Calculated properties

[transition-state theory on HSE06-D3(BJ)//r²SCAN+rVV10] amorphous HfO2 with 6.7 OH per 100 Å² of surface, reaction O-H* + HfCp(NMe2)3 → O-Hf(C5H5)(NMe2)2* + HNMe2 (HfCp(NMe2)3 = (cyclopentadienyl)tris(dimethylamido)hafnium) at a full inhibitor layer of 1-hexyne (bound by BuCCH + OH* → C6H9* + H2O; 5.0 per nm²), A = 1.19 nm², P = 10 Pa (remark: not checked against measurements; from a constrained structure, not a true saddle; one patch of a glass that a learned potential made; the final products' energy is unknown; with estimated vibrations): base-10 logarithm of the per-site net rate in s⁻¹ at 150 °C, assuming no competing reactions = -94.1, base-10 logarithm of the per-site net rate in s⁻¹ at 250 °C, assuming no competing reactions = -77.5, base-10 logarithm of the per-site net rate in s⁻¹ at 350 °C, assuming no competing reactions = -66.2
[transition-state theory on r²SCAN+rVV10] bare Ru(0001), reaction Ru(tmm)(CO)3 → C7H5O3Ru* + H* (by C-H scission; Ru(tmm)(CO)3 = tricarbonyl(trimethylenemethane)ruthenium) at a full inhibitor layer of butyltrihydroxysilane (bound by Si(nBu)(OH)3 → SiC4H11O3* + ½ H2; 5.1 per nm²), less one molecule per cell,, 1.57 nm² cell, gas at 10 Pa (remark: not checked against measurements; an unconfirmed saddle; assumes that the H is carried off; the reference layer relaxed to a lower form; with estimated vibrations): base-10 logarithm of the per-site net rate in s⁻¹ at 150 °C, assuming no competing reactions = -8.2, base-10 logarithm of the per-site net rate in s⁻¹ at 250 °C, assuming no competing reactions = -6.9, base-10 logarithm of the per-site net rate in s⁻¹ at 350 °C, assuming no competing reactions = -5.9